Q: What does PET-OMat-S (machine-learned potential) give for ordered Mg₀.₂₅Zn₀.₇₅O (Cc, #9) (under biaxial strain of -2% in the (001) plane)?
A: The strain energy per atom is 5.596 meV atom⁻¹ and the mean in-plane stress (negative in compression) is -3.526 GPa.

Q: What does PET-OMAD-S (machine-learned potential) give for Zr₃Mo₂AlN₆ (P3m1, #156) (uniaxially strained by -1.5% along [0001])?
A: The strain energy per atom is 3.577 meV atom⁻¹ and the uniaxial stress (+ tensile, − compressive) is -6.957 GPa.

Task: estimate the DFT (r2SCAN) result for Ba₃Sn₂TiO₉ (P4/mmm, #123) (under biaxial strain of -1.6% in the (100) plane).
Answer: strain energy per atom 8.173 meV atom⁻¹ and mean in-plane stress (negative in compression) -5.829 GPa

Q: What does Stillinger-Weber (force field) give for Cd₃Hg₃S₄Se₂ (Cm, #8) (uniaxially strained by +1.6% along [100])?
A: The strain energy per atom is 1.621 meV atom⁻¹ and the uniaxial stress (+ tensile, − compressive) is 1.255 GPa.